Experiment gives Fe2B (I4/mcm) a band gap of 0 eV (a metal, no gap).
Task: estimate the PBEsol+DMFT result for iron hemiboride (Fe2B) (I4/mcm, no. 140).
Answer: calculated bandgap energy 0.0 eV

Task: estimate the hybrid DFT (HSE06) result for RuBC (Pmm2) (1 + 1 superlattice).
Answer: calculated bandgap energy 0.0 eV